Computed values

r2SCAN run on monoclinic HfO2 (space group P21/c), Sr on Hf's site, net spin 2 μB at charge +2 and 1 μB at charge +1, in a metastable form at charge +1 (remark: one charge would lose its carrier to a band) finished: total mass-weighted distortion ΔQ (+2/+1) = 2.76 amu^½ Å, maximum ionic displacement between the +2 and +1 charge states = 0.30 angstrom
HSE06 run on α-quartz SiO2 (space group P3221), Ga on Si's site, net spin 1 μB at charge 0 and 0 μB at charge -1 finished: total mass-weighted distortion ΔQ (0/-1) = 2.71 amu^½ Å, maximum ionic displacement between the 0 and -1 charge states = 0.21 angstrom